Fe$_{2}$Al, thin film exposing the (0001) face, approximately 10 Å thick, {111} in cubic notation by PBEsol+DMFT => largest lasting moment of a d shell in the paramagnet 2.302 μB, largest instantaneous moment of a d shell 2.537 μB
CoNi$_{3}$Cu$_{3}$ [Imm2] by PBEsol+DMFT => largest lasting moment of a d shell in the paramagnet 1.218 μB, largest instantaneous moment of a d shell 1.704 μB, mass enhancement of the quasiparticles 2.729
Cu3Au-type PtNi$_{3}$, platinum-site antimony, sublattice concentration 1/8 by PBEsol+DMFT => largest lasting moment of a d shell in the paramagnet 0.304 μB, largest instantaneous moment of a d shell 1.052 μB
pyrochlore Lu$_{2}$Ru$_{2}$O$_{7}$ by PBEsol+DMFT => largest lasting moment of a d shell in the paramagnet 1.688 μB, largest instantaneous moment of a d shell 2.085 μB